Simulation summary

[r²SCAN] intermetallic TaW2Pd (space group P42/mmc), (112) slab (remark: on (112), O next to Ta, H to Pd and W): adsorption energy ΔE_ads of H2O dissociated into neighboring fragments, calculated with r2SCAN = -2.42 eV
[PBEsol, at the ground state's structure] Sr3AlO4F (space group I4/mcm): estimated energy of the trivalent cerium 5d state below the bottom of the conduction band = 0.76 eV
[r²SCAN] samarium cobalt germanide SmCoGe2 (space group Immm), (105) slab, no spin: surface energy σ = 1.19 J/m²
[r²SCAN] zinc indium oxide Zn15In2O18 (space group Amm2): crystal density = 5.97 g/cm3, signed distance to the hull of all other phases (positive above) = 106 meV atom⁻¹, cohesive energy Ec = 3.79 eV atom⁻¹